First-principles data

r2SCAN predicts that Mg3ZrSn2O9 (space group P-3m1, no. 164) has a mh* (harmonic average over directions) of 1.697 m₀.
PBE predicts that rock-salt lead(II) selenide (space group Fm-3m, no. 225) (+1.6% biaxial strain parallel to (001)) has a mh* (harmonic average over directions) of 0.145 m₀, a total energy per atom referenced to zero strain of 5.523 meV/atom and an average in-plane normal stress (+ tensile, − compressive) of 1.806 GPa. Measurements on unstrained PbSe (Fm-3m) find a hole mass of 0.34 m_e (weighted average).
PBE predicts that a sheet of InGaTe2 (remark: doubtful) has a mh* (harmonic average over directions) of 0.241 m₀.
PBEsol gives Hf3SnO8 (space group Cmmm, no. 65) (remark: doubtful) a mh* (harmonic average over directions) of 0.849 m₀.
GLLB-SC predicts that HfSnO4 (space group P4/nbm, no. 125) (remark: doubtful) has a mh* (harmonic average over directions) of 1.472 m₀.
PBEsol predicts that Mg3Ag2Se4 (space group P-43m, no. 215) has a mh* (harmonic average over directions) of 0.207 m₀, an isotropic shear modulus μ (Hill approximation) of 12.21 GPa, an E_VRH of 33.90 GPa, an elastic constant C11 of 64.37 GPa and an elastic constant C12 of 43.57 GPa.
PBEsol predicts that Cd2ZnF6 (space group Immm, no. 71) (under an applied pressure of 6 GPa) (remark: doubtful) has a mh* (harmonic average over directions) of 3.349 m₀.
LDA gives BaAl2ZrO6 (space group P4/mmm) a mh* (harmonic average over directions) of 0.800 m₀.
PBEsol predicts that Mg2CdZnSe4 (space group P3m1, no. 156) has a mh* (harmonic average over directions) of 0.376 m₀, an isotropic shear modulus μ (Hill approximation) of 16.47 GPa, an E_VRH of 44.69 GPa, an elastic constant C11 of 74.69 GPa and an elastic constant C12 of 42.75 GPa.
PBEsol predicts that Mg2Zn5O7 (space group R3m, no. 160) has a mh* (harmonic average over directions) of 0.644 m₀.
GFN1-xTB (tight binding) predicts that B3 silver(I) bromide (biaxially strained by +1.5% in the (001) plane, cell otherwise fixed) has a mh* (harmonic average over directions) of 1.248 m₀, a total energy per atom referenced to zero strain of 3.334 meV/atom and an average in-plane normal stress (+ tensile, − compressive) of 1.095 GPa. Measurements on unstrained AgBr (Fm-3m) find a hole mass of 1.1 m_e (polaron mass, cyclotron resonance).
PBEsol gives HfGeO4 (hafnium germanate) (space group R-3m, no. 166) a mh* (harmonic average over directions) of 0.959 m₀.